[DFT (LDA)] Au2Cu2Sn3Bi (P3m1), (11-20) surface, 8.6 Å film (remark: doubtful): electronic DOS in a window of about ±0.2 eV centered on the Fermi energy = 0.419 states/eV per atom
[DFT-r2SCAN] (11-20) Au4 Ca1 In2 Mg1 surface (No. 166), film thickness 4.8 Å (remark: doubtful): electronic DOS in a window of about ±0.2 eV centered on the Fermi energy = 0.311 states/eV per atom
[mTASK] (100) Ga1 Pt1 Si1 surface (No. 129), film thickness 10.2 Å (remark: doubtful): electronic DOS in a window of about ±0.2 eV centered on the Fermi energy = 0.357 states/eV per atom
[DFT-r2SCAN] (100) Ga2 Hf2 W1 surface (No. 127), film thickness 13.8 Å: electronic DOS in a window of about ±0.2 eV centered on the Fermi energy = 0.776 states/eV per atom
[DFT-r2SCAN] (11-20) C2 Hf3 Nb1 Si2 surface (No. 156), film thickness 8.0 Å: electronic DOS in a window of about ±0.2 eV centered on the Fermi energy = 0.380 states/eV per atom
[HSEsol] (10-10) Al1 Pd1 Y4 Zn2 surface (No. 166), film thickness 4.3 Å: electronic DOS in a window of about ±0.2 eV centered on the Fermi energy = 0.862 states/eV per atom
[DFT-PBEsol] (010) Co1 Ge1 V1 surface (No. 62), film thickness 3.6 Å: electronic DOS in a window of about ±0.2 eV centered on the Fermi energy = 1.319 states/eV per atom
[DFT-PBEsol] SrMgNiGa (R3m), (11-20) surface, 4.2 Å film (remark: doubtful): electronic DOS in a window of about ±0.2 eV centered on the Fermi energy = 0.872 states/eV per atom